r2SCAN+rVV10 gives wurtzite Al0.75Sc0.25N with Hf on 8.33% of the cation sites and C on 8.33% of the anion sites (stress-free, Al32Sc12Hf4C4N44 SQS supercell, one configuration) an effective coordination number (ECN) of N of 3.8, a d_mean(N), bond length of 1.952 Å, an effective coordination number (ECN) of C of 4.1 and a d_mean(C), bond length of 2.034 Å.
ωB97M-V//ωB97X-D3(BJ) gives the reaction WH2Cl3⁺(g) → WH2Cl2⁺(g) + Cl(g) (remark: not checked against measurements) a dissociation energy at 0 K of 3.39 eV.
HSE06 on r2SCAN geometries predicts that an In atom (neighbours O at 2.14, 2.16, 2.19 and 2.20 Å; H at 1.95 Å; nearest metal Zn at 2.86 Å; 1.84 Å from the defect) with the most spin in its sphere at an O vacancy holding one H (charge 0; as H on metal; the missing O was bonded to 3 In and 1 Zn; nearest metals In at 1.8 Å, Zn at 2.1 Å, In at 2.2 Å, In at 2.4 Å and Ga at 3.3 Å) in amorphous In-Ga-Zn oxide (In:Ga:Zn = 2:1:1) (remark: a learned potential made the glass; it may ionize in a larger cell; this form is never the stable one in HSE06) has an atomic s spin population ρs in the PAW sphere of 0.061 electrons, an on-site p spin magnetisation within the PAW radius of 0.061 electrons and a local d spin magnetization in the PAW sphere of 0.016 electrons.
r²SCAN predicts that the H_i–As_Si center in α-quartz silicon dioxide (P3221) (net charge 0 e) (remark: such values missed their lab check; the frozen core may make Si's shifts 10 to 20% too large) has an initial-state Si 2p BE shift vs. pristine bulk (one atom, 2.9 Å from defect center) of -0.01 eV, an initial-state ΔEB(Si 2p), defective minus perfect crystal, for a single atom 3.2 Å from the defect centre (lower signed value of 2 site types there) of -0.52 eV, a Si 2p BE shift vs. defect-free bulk in the initial-state approximation (single atom 3.2 Å from the defect centre, higher-valued of 2 environments at this distance) of -0.08 eV and an initial-state Si 2p BE shift vs. pristine bulk (one atom, 3.3 Å from defect center) of -0.02 eV.
LAK on r2SCAN geometries predicts that Mo-doped ZnO (P63mc, 2.08% of Zn sites substituted, 8.8×10²⁰ cm⁻³) (periodic neutral impurities, r2SCAN lattice of the undoped host, spin-orbit coupling neglected) (remark: not checked against measurements) has a mean energy of the second-lowest majority-spin Mo d level in the conduction band (above the valence band edge) of 3.51 eV, a bottom of the second-lowest majority-spin Mo d level in the conduction band (above the valence band edge) of 3.23 eV, a top of the second-lowest majority-spin Mo d level in the conduction band (above the valence band edge) of 3.86 eV, a filling of the second-lowest majority-spin Mo d level in the conduction band of 0.0 % and a share on Mo of the second-lowest majority-spin Mo d level in the conduction band of 47 %.
r2SCAN+rVV10 gives a free-standing ZrO2 slab (parent phase: monoclinic P21/c, orientation: (100), cation layers: 4) (unpassivated) (remark: not checked against measurements) a mean cation Bader charge QB in cation layer 1 from the surface, averaged over the upper and lower faces of 2.58 e and a mean cation Bader charge QB in cation layer 2 from the surface, averaged over the upper and lower faces of 2.66 e.
r²SCAN gives an O atom (bonded to 1 In and 2 Zn; 2.81 Å from the defect) at an O vacancy (charge +2; the missing O was bonded to 3 In and 1 Zn; nearest metals Zn at 1.9 Å, In at 2.3 Å, In at 2.6 Å, In at 2.7 Å and In at 3.2 Å) in amorphous In-Zn oxide (In:Zn = 2:1) (remark: such values missed their lab check; a learned potential made the glass) a nuclear quadrupole coupling constant C_Q of ¹⁷O of 5.94 MHz and an asymmetry parameter of the nuclear quadrupole interaction of 0.64.
r²SCAN gives the O atom (of those within 4 Å) whose 1s level changes most at an O vacancy holding one H (charge -1; with two electrons trapped on metals) in amorphous InGaZnO4 quenched at 270 K/ps (remark: such values missed their lab check; a learned potential made the glass; most sites may ionize in a larger cell; some sites aren't minima in HSE06; most sites include a lasting rearrangement of the glass; most sites are probably less stable than at charge +1) a mean abs(C_Q) of ¹⁷O over 22 sites of 4.04 MHz, a minimum magnitude of the ¹⁷O quadrupolar coupling constant C_Q over 22 sites of 2.15 MHz, a greatest magnitude of C_Q = e²qQ/h for ¹⁷O among 22 sites of 5.94 MHz, a 1σ scatter of absolute ¹⁷O C_Q values over 22 sites of 1.13 MHz, a 3-site mean of the magnitude of C_Q = eQV_zz/h for O-17 bound to 1 In and 2 Ga of 4.25 MHz and a size of the quadrupole coupling C_Q of ¹⁷O (mean over the 3 sites where it's bonded to 1 In, 1 Ga and 1 Zn) of 4.33 MHz.